First-principles data

r2SCAN run on Zr2CrAg (No. 123), (001)-plane biaxial strain: -2% finished: a-axis length = 3.159 angstrom, c-axis lattice parameter = 7.358 angstrom, crystallographic density Dx = 7.742 g cm⁻³, average nearest-neighbor distance = 2.817 angstrom, smallest first-neighbour distance of chromium = 2.733 angstrom, longest center-to-vertex distance in the Cr coordination polyhedron = 2.733 angstrom